r²SCAN predicts that AgCu(SeO3)2 [P21/m] has a heat of formation of -0.66 eV per atom.
r²SCAN gives Na2TaNbO6 [P21] a heat of formation of -2.82 eV per atom.